Simulation summary

DFT (PBEsol) gives Pd6AuCu (P4/mmm) (remark: doubtful) a density of states within about 0.2 eV of the Fermi level of 1.029 states/eV per atom.

DFT (LDA) gives Ba₂AuCuAs₂ (P6̄m2) (at a pressure of 4 GPa) a density of states within about 0.2 eV of the Fermi level of 0.110 states/eV per atom.

WC gives SrAg₃Ga (I4mm) a density of states within about 0.2 eV of the Fermi level of 0.462 states/eV per atom.

DFT (r2SCAN) predicts that CoPtNi3Al3 (Amm2) (+1.5% biaxial strain in the (010) plane, other dimensions held) has a density of states within about 0.2 eV of the Fermi level of 0.607 states/eV per atom, an energy relative to the unstrained cell of 7.397 meV/atom and a mean in-plane stress, positive in tension of 6.338 GPa.

r2SCAN+D4 gives BaMgIn3 (I-4m2) (at 2 GPa) a density of states within about 0.2 eV of the Fermi level of 0.297 states/eV per atom.

r2SCAN-L predicts that LaC₂ (Fm3̄m) (in the LaN₂ lattice) has a density of states within about 0.2 eV of the Fermi level of 0.889 states/eV per atom and a mean Fermi velocity of 5.081 10⁵ m/s.

BLYP gives WCo (Pmma) a density of states within about 0.2 eV of the Fermi level of 0.931 states/eV per atom and a mean Fermi velocity of 3.733 10⁵ m/s.

AM05 predicts that La₂Sc₂HfZrPt₄ (C222) (shear strain of +4.5% between the [100] and [001] directions) has a density of states within about 0.2 eV of the Fermi level of 0.883 states/eV per atom.

PBEsol+D3(BJ) predicts that L12 TiPt₃ (Pm3̄m) (-3% uniaxial deformation along [110]) (remark: doubtful) has a density of states within about 0.2 eV of the Fermi level of 0.466 states/eV per atom.

rev-vdW-DF2 gives PtNb₂Se₆ (C2/m) (ε_biax = +1.6% in the (010) plane) a density of states within about 0.2 eV of the Fermi level of 0.211 states/eV per atom, an energy relative to the unstrained cell of 3.163 meV/atom and a mean in-plane stress, positive in tension of 1.514 GPa.

DFT (r2SCAN) predicts that EuCu (P6₃/mmc) has a density of states within about 0.2 eV of the Fermi level of 0.923 states/eV per atom, a spin polarisation near the Fermi level of 47.04 %, a shear modulus (Hill average) of 14.35 GPa, a Young's modulus (Hill average) of 36.76 GPa, an elastic constant C11 of 62.94 GPa and an elastic constant C12 of 29.64 GPa.

r2SCAN+SOC gives Ni₂FeAl (Fm3̄m) a density of states within about 0.2 eV of the Fermi level of 0.844 states/eV per atom, a largest spin moment on one atom of 3.066 μB and a largest orbital moment on one atom, in size of 0.040 μB.